crystal & symmetry & system & functional & volume [Å³/atom] \\
\hline
ScAlN2 & P4/mmm & -2.4% biaxial strain in the (001) plane & DFT (PBEsol) & 10 \\
SrCa3F8 & Pm-3m & - & r2SCAN meta-GGA & 14 \\
orthorhombic AlCuSSe & I2_12_12_1 & - & WC & 20 \\
monoclinic Pd8V3Nb & C2/m & - & BEEF-vdW & 15 \\
tetragonal Au2K3I & P4/mmm & - & r2SCAN meta-GGA & 34 \\
cubic WTa3 & Pm-3n & - & DFT-LDA & 17 \\
tetragonal Ni4Ti & I4/m & - & rev-vdW-DF2 & 11 \\
orthorhombic VMg2As3 & Cmc2_1 & - & HSE06 hybrid DFT & 25 \\